Computed values

GAM run on SrPd₂Al in P6₃/mmc, #194, (101̄0) face, 11.3 Å slab (remark: doubtful: it includes the strain energy of another functional's geometry) finished: surface energy = 1.0 J/m^2
r2SCAN+rVV10 run on Y3Sc7 in C2/m, (010) surface, 9.4 Å film finished: surface energy = 1.3 J/m^2
r2SCAN+rVV10 run on Sc₆Ga₂N in Fm3̄m, #225, (111) face, 5.0 Å slab finished: surface energy = 1.5 J/m^2
SOGGA run on CaScSe₂ in R3̄m, #166, (101̄0) face, 3.4 Å slab (remark: doubtful: it includes the strain energy of another functional's geometry) finished: surface energy = 1.0 J/m^2
DFT (PBEsol) run on NiAl₅ in P3̄m1, #164, (101̄0) face, 9.8 Å slab finished: surface energy = 1.2 J/m^2
optB88-vdW run on TiRu2Si in Fm-3m, (110) surface, 14.7 Å film (remark: doubtful: it includes the strain energy of another functional's geometry) finished: surface energy = 2.6 J/m^2
WC run on Sc6Zr2Ag in P-62m, (10-10) surface, 14.6 Å film (remark: doubtful: it includes the strain energy of another functional's geometry) finished: surface energy = 1.7 J/m^2
DFT (r2SCAN) run on RbBaHgBi in F4̄3m, #216, (110) face, 11.9 Å slab finished: surface energy = 0.3 J/m^2
SevenNet-l3i5 (machine-learned potential) run on ordered NaCl₀.₈Br₀.₂ in C2/m, #12, (110) face, 7.6 Å slab finished: surface energy = 0.3 J/m^2
DFT (LDA) run on Pd₄NiIn₅ in P4/mmm, #123, (110) face, 4.5 Å slab (remark: doubtful: it includes the strain energy of another functional's geometry) finished: surface energy = 1.2 J/m^2
DFT (PBEsol) run on RuIn₃ in P4₂/mnm, #136, (100) face, 10.5 Å slab finished: surface energy = 1.5 J/m^2
CHGNet 0.3.0 (machine-learned potential) run on UBi2O6 in P-3m1, (11-20) surface, 7.8 Å film finished: surface energy = 0.3 J/m^2